DFT results

ThBa10Te24 in #89 by an independent-particle absorption spectrum (r2SCAN+rVV10, shifted to HSE06's gap) -> computed height of the onset of absorption above the band gap 1.03 eV, birefringence at 589 nm 1.415, refractive index at 589 nm 3.77
Ga6LiSi in #64 by r2SCAN+rVV10 -> computed band gap 1.05 eV
RbErMgBr6 in P312 by r2SCAN+rVV10 -> formation energy -1.96 eV/atom
HgAgBa3Sb3 in #174 by r2SCAN meta-GGA -> volume 36.0 Å³/atom
TaCuAg2S4 in #31 by r2SCAN+rVV10 -> magnetic moment 0.00 μB/atom
CuBiSe2 in #166 by r2SCANh -> computed least direct gap 1.28 eV, density 7.96 g/cm³, energy above competing phases 102 meV/atom
W2Si3O12(110) surface in #66 by DFT (PBEsol) -> surface energy 0.85 J/m2
AuInS2 in I-42d by r2SCAN+rVV10 -> formation energy -0.36 eV/atom
Sn13Ga10Sr4(111) surface in #217 by DFT (PBEsol) -> surface energy 0.57 J/m2
MoPb2O4 in #14, temperature: 300 by r2SCAN+U (remark: without scattering by spins) -> lattice thermal conductivity in its best direction at 300 K by the Boltzmann equation in r2SCAN+U 3.28 W/(m K), mean lattice thermal conductivity with one isotope of each element at 300 K by the Boltzmann equation in r2SCAN+U 2.47 W/(m K), lattice thermal conductivity along a at 300 K by the Boltzmann equation in r2SCAN+U 3.28 W/(m K), lattice thermal conductivity along b at 300 K by the Boltzmann equation in r2SCAN+U 2.07 W/(m K), lattice thermal conductivity along c at 300 K by the Boltzmann equation in r2SCAN+U 2.03 W/(m K)
Al2GeTe in I-42d by G0W0 with the Wannier-Mott model (from r2SCAN) (remark: with the binding by the Wannier-Mott model) -> computed optical gap by G0W0 and the Bethe-Salpeter equation 1.82 eV, energy of the lowest direct exciton by G0W0 and the Bethe-Salpeter equation 1.82 eV
α-PbO2 in Pbcn by r2SCAN meta-GGA -> magnetic moment 0.00 μB/atom
Zr2O in #162 by r2SCAN meta-GGA -> bulk modulus 170 GPa
Al6GaSb7 in #173 by r2SCAN meta-GGA -> shear modulus 32 GPa, Young's modulus 81 GPa
In4Al4SnSiTe8 in P-4 by r2SCAN+rVV10 -> density 4.92 g/cm³, energy above competing phases 20 meV/atom, cohesive energy 3.37 eV/atom
PtCu2Y2Ba3O10 in #12 by r2SCAN+U -> free path beyond which half of the heat is carried at 300 K by the Boltzmann equation in r2SCAN+U 28.0 nm, share of the heat-carrying phonons' scattering that is by four-phonon collisions at 300 K by the Boltzmann equation in r2SCAN+U 7.7 %
Sr2HgAs2 in Cmc21 by Boltzmann equation in r2SCAN+rVV10 -> share of the lattice thermal conductivity that is tunnelling between modes at 300 K by the Boltzmann equation in r2SCAN 10.95 %, ratio of the best direction's lattice thermal conductivity to the worst's at 300 K by the Boltzmann equation in r2SCAN 1.89, lattice thermal conductivity in its worst direction at 300 K by the Boltzmann equation in r2SCAN 0.82 W/(m K), mean width of the phonons, as a share of their frequency, at 300 K by the Boltzmann equation in r2SCAN 2.75 %, mean lattice thermal conductivity at 300 K by the Boltzmann equation in r2SCAN 1.17 W/(m K)
Be7SiN6 in #134 by a fit to the RPA's screening (on r2SCAN's bands) -> inverse range of the screening 1.48 Å⁻¹
Ir3ScB in #55 by r2SCAN meta-GGA -> density 15.49 g/cm³, energy above competing phases 42 meV/atom, cohesive energy 7.07 eV/atom, states at Fermi level 0.41 per eV per atom
AlTlO3 in #194 by HSE06 hybrid DFT -> computed least direct gap 2.74 eV
HgCaSi in #216 by r2SCAN+rVV10 -> density 6.23 g/cm³, energy above competing phases 161 meV/atom, cohesive energy 2.93 eV/atom
hexagonal zinc indium sulfide in #164 by DD-r2SCANH with spin-orbit coupling -> excess of the least direct gap over the band gap by DD-r2SCANH 0.00 eV
CuHg2AlTe4 in Pmn21, temperature: 300, bands: hse06, carriers: electrons, doping: 19 by AMSET without the carriers' screening of phonons (r2SCAN's bands fitted to HSE06's, with spin-orbit coupling) -> mobility of electrons at 300 K by AMSET 793 cm²/(V s), mobility of electrons at 300 K by AMSET along the second-best axis 738 cm²/(V s), share of polar phonons in the pure crystal's scattering of electrons at 300 K 98 %, rate at which polar phonons scatter electrons in the pure crystal at 300 K 26.1 per ps, mobility with 10¹⁹ electrons per cm³ at 300 K by AMSET 457 cm²/(V s), conductivity with 10¹⁹ electrons per cm³ at 300 K by AMSET 732 S/cm
SrNa2N6 in #71 by G₀W₀@r2SCAN -> narrowing of the bands at the Fermi level by G0W0 from r2SCAN 14 %, occupied bandwidth by G0W0 from r2SCAN 1.65 eV, quasiparticle weight Z at the Fermi level by G0W0 from r2SCAN 0.51